formula, space group, case, method, remark, mean Fermi velocity [×10⁵ m/s]
orthorhombic TiNiSi, Pnma, "r2SCAN structure, axes b < a < c", LAK, -, 2.44
RhSc3C4, "Immm, no. 71", r2SCAN-optimized geometry with lattice parameters a < b < c, r2SCAN+SOC, the lattice has imaginary phonons at 295 K in one or more functionals, 4.51
SnAu2Y2, "P4_2/mnm, no. 136", r²SCAN geometry, hybrid DFT (HSE06), -, 6.65
full-Heusler AlScAu2, -, r²SCAN geometry, r2SCAN+SOC, -, 8.05
Hf2CoP, P21/m, "r2SCAN structure, axes b < a < c", hybrid DFT (HSE06), -, 4.80
inverse perovskite Ba3PbO, Pm-3m, r2SCAN structure, DFT (PBEsol), "without dispersion, so weakly bound layers or chains may lie too far apart; its Fermi surface is small, so slight doping could change this greatly; it has a gap, or nearly one, in some functional, so may be no metal", 3.77
Be5Pd, "F-43m, no. 216", r²SCAN geometry, hybrid DFT (HSE06), -, 5.76
rock salt yttrium monotelluride, -, r²SCAN geometry, LAK, "without dispersion, so weakly bound layers or chains may lie too far apart; the lattice has imaginary phonons at 295 K in one or more functionals", 8.41
Zn3Au6Sr2, "R-3c, no. 167", r²SCAN geometry, r2SCAN+SOC, -, 6.25
La10Si8O3, "P6/mmm, no. 191", r²SCAN geometry, r2SCAN+SOC, -, 2.89
PtTiSi, "Pnma, no. 62", "r²SCAN geometry, b < a < c setting", r2SCAN+SOC, -, 2.20
AlB2-type zirconium boride, -, r²SCAN geometry, DFT (r2SCAN), -, 9.63
Ga2RuLi, "Fm-3m, no. 225", r²SCAN geometry, DFT (r2SCAN), -, 8.07
Rh, Fm-3m, r2SCAN structure, r2SCAN+SOC, -, 6.73
MAX-phase GaV2C, -, r²SCAN geometry, DFT (PBEsol), -, 3.70
Pt3Ge, "I4/mcm, no. 140", r²SCAN geometry, r2SCAN+SOC, the lattice has imaginary phonons at 295 K in one or more functionals, 2.81